DFT results

* Bi2EuS4 (Pnma), (101) face, top layer 2 S, then Bi and Eu: r²SCAN moment within spheres of topmost atoms (Eu) 6.63 μB
* CsCoCl3·2H2O (Pcca), (100) face, top layer a half layer of CsCl, then H: r2SCAN+U moment within spheres of topmost atoms (Co) 2.60 μB